## monoclinic ReS₂Se₂W (Pm)
rev-vdW-DF2 results
remark: doubtful: it includes the strain energy of another functional's geometry
E_mix (ref. WSSe and ReSSe, both R3m): -3.531 meV/atom